Formula  System  Theory  Remark  Result
gaseous TaBr  name: tantalum monobromide  ωB97M-V//ωB97X-D3(BJ)  not checked against measurements  first VDE of the corresponding monoanion 1.46 eV
gaseous WOCl2  name: dichlorooxotungsten  PBE0-D3(BJ)//ωB97X-D3(BJ)  not checked against measurements  first VDE of the corresponding monoanion 1.93 eV
gaseous RuFCl3  name: trichlorofluororuthenium  PBE0-D3(BJ)//ωB97X-D3(BJ)  not checked against measurements  first VDE of the corresponding monoanion 4.56 eV
gaseous Ti(NH2)(NMe2)  name: amido(dimethylamido)titanium  B2GP-PLYP-D3(BJ)//ωB97X-D3(BJ)  not checked against measurements; spin-contaminated  first VDE of the corresponding monoanion 0.25 eV
gaseous ReO  name: rhenium monoxide  r²SCAN-D4//ωB97X-D3(BJ)  not checked against measurements  first VDE of the corresponding monoanion 1.52 eV
gaseous C2N2  name: cyanogen  B2GP-PLYP-D3(BJ)//ωB97X-D3(BJ)  not checked against measurements  first VDE of the corresponding monoanion 0.53 eV
gaseous BCl2(OEt)  name: dichloro(ethoxy)borane  CCSD(T)//ωB97X-D3(BJ)  not checked against measurements; the ion is at best metastable  first VDE of the corresponding monoanion 1.56 eV
gaseous Ni(O2CH)2  name: bis(formato)nickel  B2GP-PLYP-D3(BJ)//ωB97X-D3(BJ)  not checked against measurements  first VDE of the corresponding monoanion 2.67 eV
gaseous BCl3(OMe2)  name: trichloro(dimethyl ether)boron  r²SCAN-D4//ωB97X-D3(BJ)  not checked against measurements; not a one-electron transition, so may not be a spectrum's first strong band  vertical detachment energy of the anion (weakly bound fragments) 4.76 eV
gaseous ZnEt2(OH2)  name: aquadiethylzinc  B2GP-PLYP-D3(BJ)//ωB97X-D3(BJ)  not checked against measurements; the ion is at best metastable  vertical detachment energy of the anion (weakly bound fragments) 0.58 eV
gaseous C6F6  name: hexafluorobenzene  PBE0-D3(BJ)//ωB97X-D3(BJ)  not checked against measurements  first VDE of the corresponding monoanion 1.62 eV
gaseous CuF(NH2)  name: amidofluorocopper  B2GP-PLYP-D3(BJ)//ωB97X-D3(BJ)  not checked against measurements; the double hybrid and the other functionals disagree; an electronic state is unsure  first VDE of the corresponding monoanion 3.68 eV
gaseous Fe(CO)(NO)  name: carbonyl(nitrosyl)iron  PBE0-D3(BJ)//ωB97X-D3(BJ)  not checked against measurements; an electronic state is unsure  first VDE of the corresponding monoanion 1.72 eV
gaseous HfCl(NMe2)3  name: chlorotris(dimethylamido)hafnium  r²SCAN-D4//ωB97X-D3(BJ)  not checked against measurements; the ion is at best metastable  first VDE of the corresponding monoanion 1.01 eV
gaseous C2F5CH2OH  name: 2,2,3,3,3-pentafluoro-1-propanol  ωB97M-V//ωB97X-D3(BJ)  not checked against measurements; spin-contaminated  vertical detachment energy of the anion (weakly bound fragments) 4.56 eV
gaseous TaI3  name: tantalum triiodide  B2GP-PLYP-D3(BJ)//ωB97X-D3(BJ)  not checked against measurements; probably a little low, as the bonds to iodine come out too short  first VDE of the corresponding monoanion 1.90 eV